{"formula": "Ta2SnCGe2", "sg": "I-4m2", "xc": "PBE", "remark": "doubtful: it includes the strain energy of another functional's geometry", "formation enthalpy [eV atom⁻¹]": 0.27}